Calculated properties

Calculations on the reaction C2H5S* + H2O → EtSH + OH* at a full inhibitor layer of ethanethiol (bound by EtSH + OH* → C2H5S* + H2O; 3.3 per nm²) on amorphous HfO₂ surface with an OH density of 6.7 nm⁻² (1.19 nm² periodic slab model) with HSE06-D3(BJ)//r2SCAN+rVV10 (remark: r2SCAN+rVV10 missed its lab check on layers' densities and losses; one patch of a glass that a learned potential made; the reference surface relaxed to a lower form) yield a reaction energy (from the separated reactants to the adsorbed products) of -0.47 eV, a reaction energy (from the separated reactants to the separated products) of 0.33 eV and a desorption energy of the gaseous product of 0.81 eV.